crystal & symmetry & case & theory & second-best-axis μ$_p$ at 900 K computed with AMSET [cm²/(V s)] & polar optical phonon (POP) fraction of intrinsic hole scattering at 900 K [%] & polar optical phonon scattering rate of holes in the pure crystal at 900 K [per ps] & hole drift mobility μ computed using AMSET at a carrier density of 10¹⁹ cm⁻³ and 900 K [cm²/(V s)] & p-type conductivity at p = 10¹⁹ cm⁻³ and 900 K (AMSET) [S/cm] & (S²σ)_max for hole doping along the highest-PF axis (AMSET, T = 900 K) [μW/(cm K²)] \\
\hline
In$_2$ZnAg$_2$S$_5$ & #20 & temperature: 900, carriers: holes, doping: 19 & DFT-r2SCAN & 2 & 89 & 360.9 & 1 & 2 & 7.1 \\